HSE06 hybrid DFT gives an In<sub>Zn</sub> center (site 2 of 2) in orthorhombic MgZnO<sub>2</sub> (space group C222, orthorhombic) (1 out of 12) (remark: doubtful: it includes the strain energy of another functional's geometry) an energy of substitution of 1.67 eV.

HSE06 hybrid DFT gives an In<sub>Hf</sub> center in tetragonal perovskite SrHfO<sub>3</sub> (1 out of 6) (remark: doubtful: it includes the strain energy of another functional's geometry) an energy of substitution of 9.33 eV.

MACE-MPA-0 (machine-learned potential) gives Se substituting for P in Th3P4 (space group I-43d) (1 in 16) an energy of substitution of -0.65 eV.

MACE-MPA-0 (machine-learned potential) predicts that Ti substituting for Mn in MoMnFeAl (space group P4mm) (1 in 8) has an energy of substitution of 0.29 eV.

r2SCAN meta-GGA gives an As<sub>S</sub> center (next to 2 Hg, 1 Mg and 1 Zn) in monoclinic Mg<sub>2</sub>Hg<sub>2</sub>ZnS<sub>5</sub> (space group Cm, monoclinic) (1 out of 15) an energy of substitution of 2.29 eV.

r2SCAN meta-GGA gives a B<sub>C</sub> center (site 1 of 2) in monoclinic GeSiC (space group Cm, monoclinic) (1 out of 12) an energy of substitution of -1.28 eV.

HSE06 hybrid DFT predicts that a Ga<sub>In</sub> center (site 3 of 3) in monoclinic In<sub>6</sub>AlP<sub>7</sub> (space group C2, monoclinic) (1 out of 12) (remark: doubtful: it includes the strain energy of another functional's geometry) has an energy of substitution of -0.24 eV.

GGA-PBEsol gives Cd substituting for Au (site 2 of 2) in Tl2Au4S3 (space group Pmmn) (1 in 16) an energy of substitution of 0.35 eV.

vdW-DF3-opt1 predicts that Cu substituting for Mg in MgZrIn6 (space group P4/mmm) (1 in 4) (remark: doubtful: it includes the strain energy of another functional's geometry) has an energy of substitution of 0.90 eV.

HSE06 hybrid DFT predicts that a Zr<sub>Sc</sub> center in cubic CaMgScIn (space group F-43m, cubic) (1 out of 8) has an energy of substitution of 0.88 eV.

HSE06 hybrid DFT predicts that Lu substituting for Sc in wolframite-type ScTaO4 (space group P2/c) (1 in 4) has an energy of substitution of 0.06 eV.

r2SCAN+D3(BJ)+SOC predicts that As substituting for Sb (site 2 of 2) in In3GaP2Sb2 (space group P1) (1 in 8) (remark: doubtful: it includes the strain energy of another functional's geometry) has an energy of substitution of -0.35 eV.

r2SCAN+rVV10 predicts that a Br<sub>S</sub> center (4-fold site) in orthorhombic BaCo<sub>2</sub>S<sub>3</sub> (space group Cmcm, orthorhombic) (1 out of 12) (remark: doubtful: it includes the strain energy of another functional's geometry) has an energy of substitution of 0.72 eV.

optB88-vdW predicts that a Rh<sub>W</sub> center in monoclinic SrWO<sub>4</sub> (space group C2/c, monoclinic) (1 out of 4) (remark: doubtful: it includes the strain energy of another functional's geometry) has an energy of substitution of 8.70 eV.

HSE06 hybrid DFT gives a Sn<sub>Al</sub> center (next to 1 As and 3 P) in monoclinic Ga<sub>3</sub>Al<sub>3</sub>P<sub>5</sub>As (space group P2, monoclinic) (1 out of 6) (remark: doubtful: it includes the strain energy of another functional's geometry) an energy of substitution of 2.52 eV.

SevenNet-l3i5 (machine-learned potential) predicts that a Li<sub>Mg</sub> center (6-fold site) in orthorhombic Mg<sub>2</sub>PdO<sub>4</sub> (space group Imma, orthorhombic) (1 out of 16) has an energy of substitution of 2.94 eV.

DFT-LDA gives Se substituting for Te in Cd2Zn2S3Te (space group R3m) (1 in 4) (remark: doubtful: it includes the strain energy of another functional's geometry) an energy of substitution of -0.76 eV.

HSE06 hybrid DFT predicts that a Rh<sub>Sr</sub> center in infinite-layer SrCuO<sub>2</sub> (1 out of 8) (remark: doubtful: it includes the strain energy of another functional's geometry) has an energy of substitution of 5.76 eV.

PET-OMat-S (machine-learned potential) predicts that a Sn<sub>Ti</sub> center in Ti<sub>2</sub>InN MAX phase (1 out of 16) has an energy of substitution of 4.05 eV.

HSE06 hybrid DFT predicts that a Zr<sub>Ta</sub> center in orthorhombic TaNbSi (space group Fmmm, orthorhombic) (1 out of 12) has an energy of substitution of -0.08 eV.

GGA-PBEsol gives P substituting for Ru in RuAl2 (space group Fddd) (1 in 8) an energy of substitution of 3.99 eV.

PET-OMat-S (machine-learned potential) gives a Pd<sub>Pt</sub> center in tetragonal Pt<sub>2</sub>AgSe<sub>4</sub> (space group I4<sub>1</sub>/amd, tetragonal) (1 out of 8) an energy of substitution of 0.08 eV.

GGA-PBEsol gives W substituting for Ti in Sc2TiInO (space group P4/mmm) (1 in 6) an energy of substitution of 2.04 eV.

N12 gives a Br<sub>O</sub> center in zircon-type LuVO<sub>4</sub> (1 out of 24) (remark: doubtful: it includes the strain energy of another functional's geometry) an energy of substitution of 4.72 eV.

r2SCAN meta-GGA predicts that a Cl<sub>O</sub> center (site 6 of 6) in monoclinic CaLaFeSnO<sub>6</sub> (space group Pc, monoclinic) (1 out of 24) (remark: not the ground state) has an energy of substitution of 3.02 eV.

SevenNet-l3i5+D3(BJ) (machine-learned potential) gives N substituting for O in CsZn2BO3Cl2 (space group R32) (1 in 12) an energy of substitution of 4.51 eV.

r2SCAN+SOC predicts that a Te<sub>B</sub> center in hexagonal TaB<sub>2</sub> (1 out of 16) has an energy of substitution of 10.78 eV.

HSE06 hybrid DFT gives a Mn<sub>Co</sub> center (next to 8 Al) in orthorhombic Co<sub>4</sub>Al<sub>3</sub>Ge (space group Pmmm, orthorhombic) (1 out of 16) (remark: doubtful: it includes the strain energy of another functional's geometry) an energy of substitution of 1.12 eV.

PET-OMat-S (machine-learned potential) gives a P<sub>S</sub> center (site 1 of 2) in monoclinic Pb<sub>7</sub>S<sub>3</sub>Se<sub>4</sub> (space group C2/m, monoclinic) (1 out of 9) an energy of substitution of 1.48 eV.

GGA-PBEsol predicts that Rb substituting for K in KNaSr2Cl6 (space group R3) (1 in 4) has an energy of substitution of 0.04 eV.

r2SCAN+rVV10 predicts that a Pb<sub>Sn</sub> center (next to 8 In and 4 Sn) in tetragonal In<sub>4</sub>Sn<sub>5</sub> (space group I4/mmm, tetragonal) (1 out of 15) has an energy of substitution of -0.13 eV.

r2SCAN meta-GGA predicts that a Sb<sub>Sn</sub> center (site 2 of 3) in orthorhombic MgLa<sub>2</sub>Sn<sub>8</sub> (space group Cmmm, orthorhombic) (1 out of 24) has an energy of substitution of -0.24 eV.